Calculated properties

| compound | space group | system | method | remark | result |
|---|---|---|---|---|---|
| VSSe | Cm | - | r2SCAN+D3(BJ) | - | volume 18.8 Å³/atom |
| CaPb$_2$O$_5$ | C2/c | - | PBEsol+D3 | doubtful | hole mass (harmonic mean over directions) 3.111 m_e |
| TaTi$_2$S$_2$Se$_4$ | P3m1 | - | r2SCAN-L | - | density of states within about 0.2 eV of the Fermi level 0.357 states/eV per atom |
| BaSc2B2O7 | Cmcm | - | HSE06 | - | density 3.658 g/cm³; mean distance to the nearest neighbour 1.671 Å; lattice constant a 12.66 Å; lattice constant b 8.487 Å; lattice constant c 6.099 Å; mean distance from the Sc site to its 4 nearest neighbours 2.008 Å |
| Rb$_3$NbO$_4$ | I-42m | (100)-plane biaxial strain: +4.5% | r2SCAN | - | calculated band gap 3.64 eV |
| Zr4CoPdP2 | Pm | - | PET-OMat-S (machine-learned potential) | - | lowest optical phonon at the zone centre (negative if imaginary) 96.30 cm⁻¹ |
| Cs$_2$CrBr$_6$ | Fm-3m | - | TPSS | - | net magnetic moment 0.26 μB/atom |
| Ni$_2$CuGa | P4/mmm | using the Ni$_2$CuSn cell parameters | TPSS | doubtful | mean Fermi velocity 3.061 10⁵ m/s |
| Mo$_3$WTi$_2$C$_6$ | P-3m1 | - | PET-OMAD-S (machine-learned potential) | - | lowest optical phonon at the zone centre (negative if imaginary) 50.92 cm⁻¹ |
| ThSnS$_3$ | P2$_1$/m | - | r2SCAN | - | density 5.851 g/cm³; mean distance to the nearest neighbour 2.739 Å; lattice constant a 8.032 Å; lattice constant b 4.005 Å; lattice constant c 8.547 Å; β of the conventional cell 112.7 ° |
| LaY$_3$Hf$_4$O$_{14}$ | R-3m | (0001)-plane biaxial strain: -1.5% | r2SCAN | doubtful: two programs disagree under PBEsol | energy relative to the unstrained cell 7.194 meV/atom |
| NaHCl$_2$ | Pnnm | - | LDA | - | mean electron effective mass 0.41 m_e |